A Hf$_{\mathrm{In}}$ center in zinc-blende indium arsenide (charge state +1, free-carrier scattering neglected, defect concentration 1 × 10²⁰ cm⁻³) was studied in PBEsol (partly with r2SCAN force constants) + T-matrix and Boltzmann transport (remark: the same calculation in r2SCAN missed its lab check on dopants that give free carriers; the host's gap nearly or wholly closes in this functional), where its mean phonon-defect scattering rate from the mass change alone (0.5 THz) equals 0.027 ns⁻¹, its mean phonon-defect scattering rate from the mass change alone (1 THz) equals 1.5 ns⁻¹, its mean phonon-defect scattering rate from the mass change alone (1.5 THz) equals 12 ns⁻¹ and its mean phonon-defect scattering rate from the mass change alone (2 THz) equals 7.3 ns⁻¹.
oxygen adatom on amorphous Al$_{2}$O$_{3}$ with a surface OH density of 7.2 per nm² (coverage of 0.90 × 10¹⁴ cm⁻²) was studied in RPA@PBEsol//r2SCAN+rVV10 (remark: not checked against measurements; one small patch, and a learned potential made the glass; the surface is metastable, as it has a lower form; at best metastable, as a reacted form is lower in r2SCAN+rVV10; a bond of the surface opens), where its adsorption energy (negative if bound) equals -1.49 eV.